First-principles data

Q: What does LDA give for InAu8 in C2/m (remark: doubtful)?
A: The electronic density of states near the Fermi level (within about 0.2 eV) is 0.304 states/eV per atom.

Q: What does PET-OMat-S (machine-learned potential) give for a neutral Te-on-S antisite (site 3 of 3) in a sheet of Hf2S3Te (36-atom cell, from the pure elements)?
A: The E_form is 1.16 eV.

Task: estimate the r2SCAN result for mercury at the zinc position (next to 1 Pd and 9 Zn) in Zn11PdLa in P-1 (substituted fraction x = 1/22).
Answer: ΔE_sub 0.38 eV

Task: estimate the r2SCAN result for the (100) surface of AuGa in Pnma (12.1 Å film).
Answer: E_surf 0.93 J/m^2

Task: estimate the HSE06 result for neutral palladium on the silver site in AgNiPd6 in P4/mmm (32-atom supercell).
Answer: electronic density of states near the Fermi level (within about 0.4 eV) 0.474 states/eV per atom, spin polarization near the Fermi level -54.00 %, total magnetization of the cell 13.13 μ_B and largest local magnetic moment (spin contribution) 1.468 μ_B

Task: estimate the r2SCAN result for a neutral oxygen interstitial in CuFr2F6 in Fm-3m (36-atom supercell) (remark: doubtful).
Answer: spin polarization near the Fermi level 99.69 %, total magnetization of the cell 2 μ_B and largest local magnetic moment (spin contribution) 2.202 μ_B

Task: estimate the HSE06 result for I substituting for Se (next to 3 Cu and 1 Hf) in Cu2HfSe2Te in P-1 (1 in 8) (remark: doubtful: it includes the strain energy of another functional's geometry).
Answer: ΔE_sub 1.33 eV

Q: What does PBEsol give for PbAg2Te3 in Cm?
A: The volume is 33.4 Å³ per atom.

Q: What does PBEsol give for a neutral barium monovacancy (12-fold site) in Nb3Ba4O10 in I4/mmm (34-atom supercell, referenced to the pure elements)?
A: The E_form is 2.88 eV.

Q: What does MACE-MPA-0 (machine-learned potential) give for OsSrO3 in C2/m (remark: without LO-TO splitting)?
A: The highest Γ-point phonon frequency is 671 1/cm.

Task: estimate the HISS result for the (100) face of ZnHgCdS3 in P21 (slab thickness = 6.0 Å).
Answer: calculated minimum direct band gap 3.225 eV

Task: estimate the PET-OMat-S (machine-learned potential) result for AlGa2Pd4Sc in R-3m (remark: without LO-TO splitting).
Answer: highest Γ-point phonon frequency 308 1/cm